Nb-Ru-Ir compound NbRuIr2 (P4/mmm), Ni-for-Ir substitution (Ni(Ir)), substitution level 1/16 / HSE / near-Fermi-level density of states (DOS, window half-width ≈ 0.4 eV) 0.459 states/eV per atom
NbMo3S4Se4 (P-6m2), As-for-Se substitution (As(Se)) (next to 3 Nb), substitution level 1/16 / GFN1-xTB (tight binding) (remark: doubtful: it relaxed to a cell whose proportions differ from the given one's by over 8%) / near-Fermi-level density of states (DOS, window half-width ≈ 0.4 eV) 0.444 states/eV per atom
TiAl3 (I4/mmm) / HSE12s / near-Fermi-level density of states (DOS, window half-width ≈ 0.4 eV) 0.298 states/eV per atom
La-Al compound LaAl (Cmcm), Cd-for-Al substitution (Cd(Al)) (4-fold site), Cd doping level: 25% / r²SCAN / near-Fermi-level density of states (DOS, window half-width ≈ 0.4 eV) 0.641 states/eV per atom
Nb5Si3 (Fmmm), Mn substituting for Nb (4-fold site), 1 in 20 / r²SCAN / near-Fermi-level density of states (DOS, window half-width ≈ 0.4 eV) 0.388 states/eV per atom / spin polarization near the Fermi level 10.17 % / total magnetic moment per cell 2.786 μ_B / maximum site-projected spin moment 3.043 μ_B
Au-Cu-Sn compound AuCu4Sn (F-43m) / HSE / near-Fermi-level density of states (DOS, window half-width ≈ 0.4 eV) 0.319 states/eV per atom
TaSi7C8 (Cm), neutral Si antisite on the C site (Si(C)) (site 2 of 8), 32-atom simulation cell / r²SCAN+SOC / near-Fermi-level density of states (DOS, window half-width ≈ 0.4 eV) 0.098 states/eV per atom
Sn4Te5 (tin telluride) (P-3m1), S-for-Te substitution (S(Te)) (site 1 of 3), S doping level: 20% / r²SCAN / near-Fermi-level density of states (DOS, window half-width ≈ 0.4 eV) 0.417 states/eV per atom
Zr3VO (zirconium vanadium oxide) (Cmcm) / r²SCAN / near-Fermi-level density of states (DOS, window half-width ≈ 0.4 eV) 0.647 states/eV per atom / spin polarization near the Fermi level -14.11 % / maximum site-projected spin moment 1.969 μ_B
Ta-Mo compound Ta3Mo5 (P4/mmm), W-for-Mo substitution (W(Mo)) (next to 2 Mo and 6 Ta), substitution level 1/20 / HSE12 / near-Fermi-level density of states (DOS, window half-width ≈ 0.4 eV) 0.427 states/eV per atom
PtAuCu6 (P4/mmm), Fe substituting for Pt, 1 in 4 / r²SCAN (remark: doubtful: the run may have ended in a false, metastable or unconverged electronic or spin state) / near-Fermi-level density of states (DOS, window half-width ≈ 0.4 eV) 0.329 states/eV per atom / spin polarization near the Fermi level -23.85 %
CaLa2Te3 (calcium lanthanum telluride) (P-3m1) / r²SCAN / near-Fermi-level density of states (DOS, window half-width ≈ 0.4 eV) 0.471 states/eV per atom
La-Ru-In compound La9Ru4In5 (I4/mmm), neutral In vacancy (V(In)) (8-fold site), 36-atom simulation cell / r²SCAN+SOC / near-Fermi-level density of states (DOS, window half-width ≈ 0.4 eV) 0.779 states/eV per atom
ZrSi2 (zirconium silicide) (C2/c), vanadium-for-Zr substitution, substitution level 1/10 / GGA-PBEsol / near-Fermi-level density of states (DOS, window half-width ≈ 0.4 eV) 0.332 states/eV per atom
Pt-Cu compound Pt2Cu (P-1), neutral Pt vacancy (V(Pt)) (site 2 of 4), 36-atom simulation cell / GGA-PBEsol / near-Fermi-level density of states (DOS, window half-width ≈ 0.4 eV) 0.870 states/eV per atom
MgTiNi4 (F-43m), neutral Ni-on-Ti antisite, 24-atom cell / DFT-LDA / near-Fermi-level density of states (DOS, window half-width ≈ 0.4 eV) 1.013 states/eV per atom
Mo2VSnS8 (molybdenum vanadium tin sulfide) (P3m1), Sb-for-Mo substitution (Sb(Mo)) (site 1 of 2), substitution level 1/6 / HSE / near-Fermi-level density of states (DOS, window half-width ≈ 0.4 eV) 0.141 states/eV per atom / spin polarization near the Fermi level 15.84 % / total magnetic moment per cell 3.074 μ_B / maximum site-projected spin moment 1.211 μ_B
Mg-Ta-Ni compound MgTaNi2 (P4/mmm), Zr-for-Ta substitution (Zr(Ta)), substitution level 1/8 / r²SCAN+SOC / near-Fermi-level density of states (DOS, window half-width ≈ 0.4 eV) 0.612 states/eV per atom
CaScIn6 (P4/mmm) / mBEEF / near-Fermi-level density of states (DOS, window half-width ≈ 0.4 eV) 0.460 states/eV per atom
Ba-Fe-Al compound BaFe2Al9 (P6/mmm), neutral Al antisite on the Fe site (Al(Fe)), 24-atom simulation cell / HSE / near-Fermi-level density of states (DOS, window half-width ≈ 0.4 eV) 0.210 states/eV per atom
NiSi (nickel silicide) (Pmmn), In-for-Si substitution (In(Si)), substitution level 1/16 / r²SCAN+SOC / near-Fermi-level density of states (DOS, window half-width ≈ 0.4 eV) 0.247 states/eV per atom
BaLaNiRuO6 (I-4), Ga substituting for Ru, 1 in 4 / GGA-PBEsol (remark: doubtful: the moment doesn't fit the electron count, so bands are partly filled on this k-mesh) / near-Fermi-level density of states (DOS, window half-width ≈ 0.4 eV) 0.387 states/eV per atom / spin polarization near the Fermi level 27.65 % / total magnetic moment per cell 14.53 μ_B / maximum site-projected spin moment 1.529 μ_B
NbPtGe (niobium platinum germanide) (Pnma) / mBEEF / near-Fermi-level density of states (DOS, window half-width ≈ 0.4 eV) 0.559 states/eV per atom
Nb-Au compound NbAu2 (P6/mmm), Li-for-Au substitution (Li(Au)), substitution level 1/18 / r²SCAN / near-Fermi-level density of states (DOS, window half-width ≈ 0.4 eV) 0.351 states/eV per atom
W2Mo13 (P-1) / r²SCAN / near-Fermi-level density of states (DOS, window half-width ≈ 0.4 eV) 0.578 states/eV per atom
Nb2VO6 (P42/mnm), neutral Nb vacancy, 36-atom cell / r²SCAN (remark: not the ground state) / near-Fermi-level density of states (DOS, window half-width ≈ 0.4 eV) 0.182 states/eV per atom / spin polarization near the Fermi level 96.01 % / total magnetic moment per cell 7 μ_B / maximum site-projected spin moment 1.604 μ_B
CuO (copper oxide) (P4_2/mmc), Au-for-Cu substitution (Au(Cu)), substitution level 1/16 / BLYP / near-Fermi-level density of states (DOS, window half-width ≈ 0.4 eV) 0.548 states/eV per atom
Ba-Au-Bi compound BaAu4Bi (F-43m) / HSE (remark: doubtful) / near-Fermi-level density of states (DOS, window half-width ≈ 0.4 eV) 0.267 states/eV per atom
HfPt6Ag (P4/mmm) / SCAN+rVV10 / near-Fermi-level density of states (DOS, window half-width ≈ 0.4 eV) 0.720 states/eV per atom
BaPtBiO6 (barium platinum bismuth oxide) (P312) / WC / near-Fermi-level density of states (DOS, window half-width ≈ 0.4 eV) 0.614 states/eV per atom
Ta-Sn compound Ta3Sn (P4/mmm), Pb-for-Sn substitution (Pb(Sn)), substitution level 1/8 / GGA-PBEsol / near-Fermi-level density of states (DOS, window half-width ≈ 0.4 eV) 0.699 states/eV per atom
Hf-Pd-Cu compound Hf4PdCu (Cmmm) / GGA-PBEsol / near-Fermi-level density of states (DOS, window half-width ≈ 0.4 eV) 0.623 states/eV per atom